First-principles data

With ωB97M-V//r2SCAN+rVV10, we obtain for the reaction O-[C3H9Si]* + LaCp3 → O-La(C5H5)2* + [C3H9Si]C5H5 (LaCp3 = tris(cyclopentadienyl)lanthanum) at a full inhibitor layer of (dimethylamino)trimethylsilane (bound by SiMe3(NMe2) + H* → SiC3H9* + C2H7N; 2.8 per nm²) on amorphous SiO2 with 4.1 OH per nm² (1.45 nm² cell) (remark: not checked against measurements; a higher saddle may lie on the way; from a constrained structure, not a true saddle; one patch of a glass that a learned potential made; the slab has a lower form; the true top may be higher) a transition-state energy (relative to the separated reactants) of 1.42 eV.